- bilayer BaPSe3: r²SCAN+rVV10 (remark: this method failed a lab check: work of separation) work of separation W_sep 0.332 J/m2